Calculated properties

Rb4Cu2BiAs in Amm2 / r2SCAN+rVV10 shifted to the HSE06 gap / calculated onset above band gap: 0.74 eV / onset of direct absorption at 10 per μm: 2.37 eV / direct absorption at 589 nm: 0.99 per μm / efficiency of an ideal solar cell 0.5 μm thick by direct absorption: 14.8 %
Sr2BiAmO6 in P21/c / r2SCAN shifted to the HSE06 gap / calculated onset above band gap: 0.19 eV / onset of direct absorption at 10 per μm: 1.77 eV / direct absorption at 589 nm: 33 per μm / efficiency of an ideal solar cell 0.5 μm thick by direct absorption: 24.9 %
rubidium potassium silver antimonide RbK3Ag2Sb2 in Pm / r2SCAN+rVV10 shifted to the HSE06 gap / calculated onset above band gap: 0.50 eV / onset of direct absorption at 10 per μm: 2.37 eV / direct absorption at 589 nm: 0.56 per μm / efficiency of an ideal solar cell 0.5 μm thick by direct absorption: 16.3 %
magnesium tin nitride in I-42d / r2SCAN shifted to the HSE06 gap / calculated onset above band gap: 0.01 eV / onset of direct absorption at 10 per μm: 3.04 eV / direct absorption at 589 nm: 0.00 per μm / efficiency of an ideal solar cell 0.5 μm thick by direct absorption: 18.5 %
tetragonal silver indium selenide / r2SCAN+rVV10 shifted to the HSE06 gap / calculated onset above band gap: 0.10 eV / onset of direct absorption at 10 per μm: 2.28 eV / direct absorption at 589 nm: 8.4 per μm / efficiency of an ideal solar cell 0.5 μm thick by direct absorption: 28.1 %
Cu4ZrSe4 in I-42m / r2SCAN shifted to the HSE06 gap / calculated onset above band gap: 0.03 eV / onset of direct absorption at 10 per μm: 3.10 eV / direct absorption at 589 nm: 0.00 per μm / efficiency of an ideal solar cell 0.5 μm thick by direct absorption: 11.3 %
Mg3B7O13S in I-4c2 / r2SCAN shifted to the HSE06 gap / calculated onset above band gap: 0.09 eV / onset of direct absorption at 10 per μm: 3.91 eV / direct absorption at 589 nm: 0.33 per μm / efficiency of an ideal solar cell 0.5 μm thick by direct absorption: 12.8 %
SrBe2AsP in I4mm / r2SCAN shifted to the HSE06 gap / calculated onset above band gap: 0.13 eV / onset of direct absorption at 10 per μm: 3.02 eV / direct absorption at 589 nm: 4.7 per μm / efficiency of an ideal solar cell 0.5 μm thick by direct absorption: 29.0 %